Simulation summary

We ran r2SCAN+U+rVV10 on jokokuite (MnSO4·5H2O) and found that its hole effective mass along the b axis is 3.5 m_e.
When CsLiCrO4 (lithium cesium chromate) (P21/c, monoclinic) is calculated with r2SCAN, the Cs 5p orbital occupancy per atom is 5.9, the centroid of the occupied Cs 5p PDOS (E_VBM = 0) is -5.83 eV, the Cr 3d orbital occupancy per atom is 3.9, the centroid of the occupied Cr 3d PDOS (E_VBM = 0) is -3.30 eV, the O 2p orbital occupancy per atom is 4.8 and the centroid of the occupied O 2p PDOS (E_VBM = 0) is -1.70 eV.